Si diffusion along the Σ7 (21-30)[0001] symmetric tilt grain boundary in hcp Ru; RPBE (remark: the same calculation in r2SCAN missed its lab check); Em of the substitutional Si–Ru vacancy pair along [0001]: 2.19 eV; Em of the substitutional Si–Ru vacancy pair along [4-510]: 3.00 eV; migration activation energy Em of interstitial(cy) Si parallel to [0001]: 0.93 eV